DFT results

LiNbVF6 (#102)
functional: r2SCAN+rVV10
largest atomic moment: 1.88 μB
magnetisation: 0.00 T
lead of parallel spins over the best other order: -75 meV per magnetic atom